First-principles data

r²SCAN run on Hf (P63/mmc), Pt migration by the vacancy mechanism, on Hf's site, paired with a vacancy of Hf (remark: not checked against measurements) finished: activation energy for migration within the (001) plane = 0.88 eV, upper limit on the migration energy for diffusion in all three dimensions = 0.97 eV, highest transition-state energy among the impurity hops, referenced to the ground-state impurity–vacancy complex = 0.88 eV, solute–vacancy binding energy (positive = attractive) = 0.16 eV
r²SCAN run on diffusion of the pair of substitutional W and a vacancy on Si sites along the (113) twin boundary in C54 TiSi2, with a the shortest axis and c the longest (remark: not checked against measurements; a lower path may exist) finished: migration barrier along [11̄0] = 1.30 eV, lowest-direction migration energy relative to bulk = 0.34 eV, migration barrier in the easiest direction minus the bulk's, plus the segregation energy = -2.96 eV
PBEsol on r2SCAN geometries run on ZrN (Fm3̄m), vacancy-mediated migration of Bi, on N's site, paired with a vacancy of N (remark: not checked against measurements; activation energies built on it missed their lab check) finished: migration barrier in all three dimensions = 3.09 eV, highest transition-state energy among the impurity hops, referenced to the ground-state impurity–vacancy complex = 2.51 eV
PBEsol on r2SCAN geometries run on RhSi (Pnma), Ni migration by the vacancy mechanism, on Si's site, paired with a vacancy of Si, axes b < a < c (remark: not checked against measurements; activation energies built on it missed their lab check) finished: migration energy along [010] = 0.40 eV, upper limit on the migration energy for diffusion in all three dimensions = 1.78 eV, highest transition-state energy among the impurity hops, referenced to the ground-state impurity–vacancy complex = 0.26 eV
r²SCAN run on Ni₂Si (Pnma), Ni vacancy (V_Ni) diffusion, self-diffusion, axes b < a < c (remark: not checked against measurements; activation energies built on it missed their lab check) finished: activation energy for migration within the (100) plane = 1.13 eV, upper limit on the migration energy for diffusion in all three dimensions = 1.40 eV
r²SCAN run on Ti₂CN (I4₁/amd), migration of the Ni interstitial, an ordered alloy (remark: not checked against measurements) finished: migration energy along [100] = 1.35 eV, migration barrier in all three dimensions = 1.53 eV, highest saddle-point energy along the Ni diffusion path relative to bulk Ni = 6.59 eV
PBEsol on r2SCAN geometries run on TaC (Fm3̄m), vacancy-mediated migration of Ga, on C's site, paired with a vacancy of C (remark: not checked against measurements; activation energies built on it missed their lab check) finished: migration barrier in all three dimensions = 3.42 eV, highest transition-state energy among the impurity hops, referenced to the ground-state impurity–vacancy complex = 3.42 eV
HSE run on BN (F-43m), Au migration by the interstitial mechanism, path: the lowest for long-range travel, charge -1 (remark: not checked against measurements) finished: migration energy = 5.88 eV, ΔVm (> 0 if the migration barrier rises under compression) = 2.4 Å³, lowest slope of migration energy vs. tensile biaxial strain in the (001) plane among hop orientations = -208 meV/%, rate of change of the diffusion barrier with equibiaxial tensile strain in the (001) plane, highest value over orientations = 41 meV/%, (∂Em/∂ε)_min over orientations, uniaxial stress along [110], tension positive = -263 meV/%, max. dE_m/dε over orientations (uniaxial stress ∥ [110], tensile ε > 0) = 62 meV/%